Task: estimate the HSE result for an As vacancy close to the interface between Al2O3 and the cation-terminated (001) surface of In0.5Ga0.5As (1.9 Å into the In0.5Ga0.5As from interface 2, the lower cation-terminated (001) face of In0.5Ga0.5As against Al2O3, at a site bonded to 2 Ga + 2 In) (remark: one site in one model; the defect moves or rebonds away from this site).
Answer: total spin magnetisation in charge state +2 1 μ_B, minimum In–In distance across the vacancy (q = +2) 3.91 Å and peak single-atom spin from Hirshfeld population analysis, on In, in the +2 charge state 0.34 μ_B

Task: estimate the r2SCAN+rVV10 result for Sr/Ge co-substituted wurtzite GaN with cation-site fractions of 8.33% Sr and 8.33% Ge (stress-free, one quasi-random Ga40Sr4Ge4N48 cell) (remark: not checked against measurements).
Answer: lattice parameter a 3.233 Å and c-axis lattice constant 5.266 Å

Q: What does PBE0-D3(BJ)//ωB97X-D3(BJ) give for the gas-phase dissociative ionization e⁻ + BMe3(NCMe) → BMe3⁺ + MeCN + 2 e⁻ (NCMe: acetonitrile) (remark: not checked against measurements)?
A: The thermodynamic threshold (T = 0 K) is 9.81 eV.

Task: estimate the CCSD(T) with measured sublimation enthalpies result for the reaction Ru(CH2CHCHCH2)(PhEt)(g) + 14/5 N2H4(g) → Ru(s) + 4/5 PhEt(g) + 28/5 HCN(g) + 34/5 H2(g) (PhEt: ethylbenzene).
Answer: ΔH(298 K) of reaction 3.02 eV

Q: What does RPBE//rev-vdW-DF2 give for CH3CH2CH2CH(ads) on hex. MoSi2(10-11) (Si-term.) (remark: the same calculation in rev-vdW-DF2 missed its lab check)?
A: The formation energy relative to CH4(g) and H2(g) is 3.14 eV.

Q: What does rev-vdW-DF2 give for the (001) CuAl surface (C2/m) (outer planes as cut: Al/Cu/Cu/Al2Cu at depths of 0.0/1.2/1.3/2.6 Å, axes: 12.1 × 4.1 × 6.9 Å) (remark: not checked against measurements)?
A: The E_vac − EF is 4.6 eV.

Task: estimate the ωB97M(2)//PBE0-D3(BJ) result for the gas-phase reaction SF → S + F (remark: not checked against measurements).
Answer: bond strength as the dissociation enthalpy at T = 298 K 349.2 kJ mol⁻¹

Q: What does RPBE give for fcc aluminum bicrystal with a Σ3 [1-10] asymmetric tilt boundary joining (77-5) and (-1 -1 11) planes (remark: not checked against measurements)?
A: The W_sep (work of separation) is 1.35 J/m2.

Task: estimate the HSE result for a vacant O site (Va_O) in theta-Al2O3 (charge +1, spin 1/2, on the O site with 3 Al at a mean 1.83 Å, about Cs symmetry, nucleus: O with 4 Al at 1.77 to 1.99 Å, 1.77 Å from the atom with the most spin) (remark: this charge is never the stable one).
Answer: ¹⁷O Fermi contact term -14.8 MHz, anisotropic ¹⁷O hyperfine coupling constant b (A∥ = a + 2b) -3.02 MHz, ¹⁷O CQ -1.19 MHz, quadrupolar asymmetry parameter ηQ 0.17, N↑ − N↓ in the atom's Voronoi cell 0.017 electrons and net s-electron spin within the atom's projector augmented-wave sphere 0.002 electrons

Q: What does LDA give for the tetragonal (P42/nmc) phase of Hf0.5Zr0.5O2 doped with Er on 18.8% of cation sites, with 4.69% of the O sites vacant for charge compensation (stress-free, one quasi-random Hf13Zr13Er6O61 cell) (remark: not checked against measurements; the tetragonal cell is distorted, and is tetragonal only on average; nearer to cubic than to tetragonal)?
A: The smallest pseudocubic lattice constant is 5.067 Å, the second-longest pseudocubic lattice parameter is 5.075 Å and the largest pseudocubic lattice parameter is 5.075 Å.

Task: estimate the r2SCAN ΔSCF on HSE06 geometries result for a Hf atom (bonded to 6 O at 2.04 to 2.28 Å; 0.9 Å into the orthorhombic HfO2 from the interface) in a stack of o-phase HfO2(100) on an amorphous SiO2 layer (remark: atoms' shifts narrowly missed their lab check; one small model of the interface; the frozen core made Hf's shifts 21% too large in test molecules).
Answer: Hf 4f binding energy shift with respect to the average peak position within the orthorhombic HfO2 0.49 eV

Task: estimate the PBE0-D3(BJ) result for the gas-phase reaction AgCl(SMe2) → AgCl + Me2S.
Answer: Ag-S bond length to the leaving ligand in the reactant 2.365 Å, summed Wiberg-Mayer bond order to the departing ligand 0.36, compliance-based force constant of the bond that breaks 104 N/m, Bader charge of the leaving ligand in the reactant 0.21 e and electronic dissociation energy with fragments kept at their geometries in the reactant 138 kJ mol⁻¹